Computed values

SrCdH4F8 [F222] by DFT-LDA (remark: doubtful: it includes the strain energy of another functional's geometry) → mixing energy relative to SrH2F4 and CdH2F4 in the Fddd structure 2.453 meV atom⁻¹